Computed values

1. h-BN [P63/mmc], C on B's site next to a vacancy of B, at the measured lattice, charge 0, spin 1, about Cs symmetry, nucleus: B with 3 N at 1.39 to 1.47 Å, 3.95 Å from the atom with the most spin: r2SCAN on HSE06 geometries (remark: not fully relaxed; in a test radical the isotropic part was over 25% off the all-electron value) isotropic component of the boron-11 hyperfine interaction -9.16 MHz, A$_{dip}$(¹¹B) (A∥ = A$_{iso}$ + 2A_dip) 3.24 MHz